DFT results

Formula & Space group & Case & Method & Remark & Result \\
\hline
Al3P2As & P3m1, trigonal & -2.4% equibiaxial strain in (0001), other strain components zero & DFT-r2SCAN & - & strain-induced change in total energy 17.27 meV/atom; mean in-plane stress (negative in compression) -5.654 GPa \\
anti-ThCr2Si2-type BiEr2O2 & - & P = 8 GPa & rSCAN & - & computed band gap 0.0 eV \\
Ge4SnC3 & P3m1, trigonal & - & DFT-r2SCAN & - & electronic density of states near the Fermi level (within about 0.2 eV) 0.206 states/eV per atom \\
GaIn2Se3 & C2/m, monoclinic & biaxially strained by -3% in the (001) plane & HSE06@PBE & - & computed band gap 1.6 eV \\
Nb5CrRu10B4 & P4/m & - & DFT-PBE & - & atomic volume 13 Å³/atom \\
ZnHgSeTe & Pmm2, orthorhombic & - & PBE+D3 & - & lowest optical phonon frequency at Γ (imaginary shown as negative) 19.46 cm⁻¹ \\
Be2Cd3S4Te & I-4m2 & - & DFT-PBEsol & - & lowest optical phonon frequency at Γ (imaginary shown as negative) 21.37 cm⁻¹ \\
CoMnB2 & I-4m2, tetragonal & - & DFT-PBE & - & E_form -0.4 eV atom⁻¹ \\
TiVGe & Pnma & - & DFT-PBE & - & max. atomic spin moment ms 0.000 μ_B \\
zinc-blende SnSi & - & biaxially strained by -1.5% in the (111) plane & DFT-PBEsol & - & strain-induced change in total energy 5.536 meV/atom; mean in-plane stress (negative in compression) -2.240 GPa \\
Pb2ScSbO6 & P4/mmm, tetragonal & - & DFT-PBEsol & without LO-TO splitting & ω_max(Γ) 788 cm⁻¹ \\
HfN & P63mc, hexagonal & - & DFT-PBE & doubtful: it includes the strain energy of another functional's geometry & ΔE relative to P63/mmc 405.7 meV/atom \\